DFT results

When Zn2GeO4 (#74) is calculated with DFT (LDA), the computed smallest direct gap is 1.408 eV. Experiment gives Zn2GeO4 (R-3) a band gap of 4.68 eV.